crystal & symmetry & system & functional & remark & result \\
\hline
4H-silicon carbide & - & point defect Co_C, 4H, C k site, -1 charge state, off-center Co, resembling a vacancy–interstitial pair & DFT (r2SCAN) & - & distance from Co to Si (the 4th to 5th nearest Si among the neighbors of Co and of its starting site) 2.41 Å; stretching force constant between Co and Si (the 4th to 5th nearest Si among the neighbors of Co and of its starting site) 2.4 eV/Å²; distance from Co to Si (the 6th nearest Si among the neighbors of Co and of its starting site) 2.44 Å; stretching force constant between Co and Si (the 6th nearest Si among the neighbors of Co and of its starting site) 1.8 eV/Å²; distance from Co to Si (the 7th nearest Si among the neighbors of Co and of its starting site) 3.49 Å; stretching force constant between Co and Si (the 7th nearest Si among the neighbors of Co and of its starting site) 0.0 eV/Å² \\
SrZnSi & P6₃/mmc & r²SCAN geometry & r2SCAN + SOC + Boltzmann transport with a constant mean free path & the same calculation in r2SCAN missed its lab check; the mean Hall coefficient's sign depends on the scattering that is assumed; may not be converged; so anisotropic that a polycrystal's value can lie far from the mean & ordinary weak-field Hall coefficient at 295 K (negative if electron-like) (field along a) -23.2 ×10⁻¹⁰ m³/C; ordinary weak-field Hall coefficient at 295 K (negative if electron-like) (field along c) 3.58 ×10⁻¹⁰ m³/C; ordinary weak-field Hall coefficient at 295 K (negative if electron-like) (averaged over directions) -14.3 ×10⁻¹⁰ m³/C \\